DFT results

With HSE06, we obtain for boron replacing carbon neighboring nitrogen replacing carbon (B_{C}–N_{C}) in 3C-silicon carbide [F4̄3m, cubic] (3C polytype, charge +1, spin 1/2, about Cs symmetry, nucleus: Si with 3 C at 1.89 Å and 1 B at 1.94 Å, 1.94 Å from the atom with the most spin) (remark: the isotropic part lacks core polarization) a ²⁹Si A-tensor principal component of least magnitude of 20.1 MHz, an intermediate-magnitude principal value of the ²⁹Si hyperfine tensor of 20.3 MHz and a ²⁹Si A-tensor eigenvalue of greatest magnitude of 21.7 MHz.